According to DFT (PBEsol), AuGaTe2 (Cm) has a lattice constant a of 7.703 Å, a lattice constant b of 4.455 Å, a lattice constant c of 7.483 Å, a density of 7.186 g/cm³, a mean distance to the nearest neighbour of 2.651 Å and a mean distance from Ga to its 4 nearest neighbours of 2.725 Å.
At the DFT (PBE) level, a sheet of ZrSe3 shows a lattice constant a of 3.780 Å, a lattice constant b of 5.483 Å and a height between the outermost atoms of 6.231 Å.